First-principles data

Pt4Te5S3, nanosheet
functional: DFT-PBE
mean nearest-neighbour distance: 2.525 Å
out-of-plane distance between the outermost atoms: 3.069 Å
length of lattice vector a: 7.670 Å
unit-cell edge length b: 13.24 Å
mean Te–neighbor distance (3 nearest neighbors): 2.684 Å
mean S–neighbor distance (3 nearest neighbors): 2.444 Å

WMoSTe3 (Cm), nanosheet, thickness of 3 layers
functional: PBE+D3(BJ)
mean nearest-neighbour distance: 2.564 Å
out-of-plane distance between the outermost atoms: 17.30 Å
average layer spacing d_avg: 6.766 Å

HfSn2SSe5 (Cm), sheet, 1 layer
functional: r2SCAN+D3(BJ)
mean nearest-neighbour distance: 2.652 Å
out-of-plane distance between the outermost atoms: 3.216 Å
length of lattice vector a: 3.765 Å
unit-cell edge length b: 19.76 Å

TiTaSi2 (P-6m2), (11-20) surface, 7.3 Å film
functional: DFT-PBEsol
mean nearest-neighbour distance: 2.581 Å
film thickness (nucleus to nucleus): 5.615 Å
smallest interatomic separation: 2.544 Å

Zn4SSe2Te (P3m1), (11-20)-oriented surface, t_film = 6.0 Å
functional: DFT-PBEsol
mean nearest-neighbour distance: 2.368 Å
film thickness (nucleus to nucleus): 4.716 Å
smallest interatomic separation: 2.240 Å

BCT-ZnO, (100)-oriented surface, t_film = 5.6 Å
functional: DFT (LDA)
mean nearest-neighbour distance: 1.843 Å
film thickness (nucleus to nucleus): 3.094 Å
smallest interatomic separation: 1.829 Å

LiRuGa2 (Fm-3m), (110)-oriented surface, t_film = 6.4 Å
functional: DFT-PBE
mean nearest-neighbour distance: 2.589 Å
film thickness (nucleus to nucleus): 4.612 Å
smallest interatomic separation: 2.544 Å

D022 NbAl3 (I4/mmm), (100)-oriented surface, t_film = 7.7 Å
functional: DFT-PBEsol
mean nearest-neighbour distance: 2.685 Å
film thickness (nucleus to nucleus): 5.764 Å
smallest interatomic separation: 2.654 Å

CoNiB2 (Pmc21), (010)-oriented surface, t_film = 11.7 Å
functional: DFT-PBE
mean nearest-neighbour distance: 1.917 Å
film thickness (nucleus to nucleus): 10.53 Å
smallest interatomic separation: 1.662 Å

CdInAlO4 (R3m), (11-20)-oriented surface, t_film = 8.4 Å
functional: DFT-PBE
mean nearest-neighbour distance: 1.985 Å
film thickness (nucleus to nucleus): 7.391 Å
smallest interatomic separation: 1.791 Å

Na4ZnCdS4 (I222), (001) surface, 10.9 Å film
functional: DFT-r2SCAN
mean nearest-neighbour distance: 2.556 Å
film thickness (nucleus to nucleus): 8.339 Å
smallest interatomic separation: 2.384 Å

HfPtS4 (C2/m), nanosheet, 1 layer thick
functional: r2SCAN+D3(BJ)
mean nearest-neighbour distance: 2.438 Å
out-of-plane distance between the outermost atoms: 2.923 Å
length of lattice vector a: 3.581 Å
unit-cell edge length b: 5.940 Å

PbTe (P63/mmc), (010) surface, 7.7 Å film
functional: DFT-r2SCAN
mean nearest-neighbour distance: 3.080 Å
film thickness (nucleus to nucleus): 6.521 Å
smallest interatomic separation: 3.045 Å

MgZnO2 (P3m1), (11-20)-oriented surface, t_film = 8.2 Å
functional: DFT-PBEsol
mean nearest-neighbour distance: 1.924 Å
film thickness (nucleus to nucleus): 6.547 Å
smallest interatomic separation: 1.867 Å

ThS (Fm-3m), (110) surface, 6.0 Å film
functional: DFT-r2SCAN
mean nearest-neighbour distance: 2.801 Å
film thickness (nucleus to nucleus): 4.152 Å
smallest interatomic separation: 2.733 Å

RuZnB4 (Pmm2), (110)-oriented surface, t_film = 9.8 Å
functional: DFT-PBE
mean nearest-neighbour distance: 1.827 Å
film thickness (nucleus to nucleus): 8.100 Å
smallest interatomic separation: 1.622 Å

GeCSi6 (Cm), (010) surface, 3.7 Å film
functional: DFT-r2SCAN
mean nearest-neighbour distance: 2.046 Å
film thickness (nucleus to nucleus): 3.074 Å
smallest interatomic separation: 1.770 Å

alpha-Pt2Si, (100)-oriented surface, t_film = 3.9 Å
functional: DFT-PBEsol
mean nearest-neighbour distance: 2.410 Å
film thickness (nucleus to nucleus): 1.949 Å
smallest interatomic separation: 2.410 Å

In2PSb (R3m), (11-20) surface, 4.4 Å film
functional: DFT-PBE
mean nearest-neighbour distance: 2.602 Å
film thickness (nucleus to nucleus): 3.204 Å
smallest interatomic separation: 2.521 Å

Ga2PAs (R3m), (11-20) surface, 9.7 Å film
functional: DFT (LDA)
mean nearest-neighbour distance: 2.351 Å
film thickness (nucleus to nucleus): 8.422 Å
smallest interatomic separation: 2.293 Å

MoP2 (Cmc21), (010)-oriented surface, t_film = 22.3 Å
functional: DFT-PBEsol
mean nearest-neighbour distance: 2.265 Å
film thickness (nucleus to nucleus): 21.23 Å
smallest interatomic separation: 2.149 Å

chalcopyrite CuInTe2, (110)-oriented surface, t_film = 6.5 Å
functional: DFT-PBEsol
mean nearest-neighbour distance: 2.569 Å
film thickness (nucleus to nucleus): 4.740 Å
smallest interatomic separation: 2.493 Å

AgCuF4 (P21/c), (001) surface, 5.7 Å film
functional: DFT-PBE
mean nearest-neighbour distance: 1.903 Å
film thickness (nucleus to nucleus): 4.448 Å
smallest interatomic separation: 1.840 Å

Ru2GaP (P21), (100) surface, 9.4 Å film
functional: DFT-PBEsol
mean nearest-neighbour distance: 2.329 Å
film thickness (nucleus to nucleus): 8.586 Å
smallest interatomic separation: 2.241 Å

InAlP2 (P-4m2), (100) surface, 18.0 Å film
functional: DFT-r2SCAN
mean nearest-neighbour distance: 2.426 Å
film thickness (nucleus to nucleus): 16.77 Å
smallest interatomic separation: 2.320 Å

PtPdGeSi (Pmn21), (100)-oriented surface, t_film = 3.6 Å
functional: DFT-PBE
mean nearest-neighbour distance: 2.442 Å
film thickness (nucleus to nucleus): 2.933 Å
smallest interatomic separation: 2.398 Å

FeCo, thin film exposing the (110) face, about 10 Å thick, with manganese in place of the outermost cobalt
functional: DFT-PBEsol
mean nearest-neighbour distance: 2.410 Å
out-of-plane distance between the outermost atoms: 8.078 Å
first-neighbor distance from a substitutional site to the film's host atoms: 2.439 Å

CoCu4, thin film exposing the (100) face, ~7 Å slab cut parallel to {211} of the cubic parent structure, with Ru occupying the outermost Cu sites
functional: DFT-PBEsol
mean nearest-neighbour distance: 2.413 Å
out-of-plane distance between the outermost atoms: 6.573 Å
first-neighbor distance from a substitutional site to the film's host atoms: 2.333 Å

GaNbO4 (Cmmm), (010) surface, 13.4 Å film
functional: DFT-PBEsol
mean nearest-neighbour distance: 1.942 Å
film thickness (nucleus to nucleus): 12.74 Å
smallest interatomic separation: 1.905 Å

Ag, thin film exposing the (0001) face, about 7 Å thick, with gold in place of the outermost silver
functional: DFT-PBE
mean nearest-neighbour distance: 2.913 Å
out-of-plane distance between the outermost atoms: 4.842 Å
first-neighbor distance from a substitutional site to the film's host atoms: 2.948 Å

VWMoSi6 (Fmm2), (100)-oriented surface, t_film = 6.7 Å
functional: DFT-PBEsol
mean nearest-neighbour distance: 2.519 Å
film thickness (nucleus to nucleus): 4.566 Å
smallest interatomic separation: 2.487 Å

HfSi2, thin film exposing the (001) face, about 9 Å thick, with zirconium in place of the outermost hafnium
functional: DFT-PBEsol
mean nearest-neighbour distance: 2.521 Å
out-of-plane distance between the outermost atoms: 7.504 Å
first-neighbor distance from a substitutional site to the film's host atoms: 2.644 Å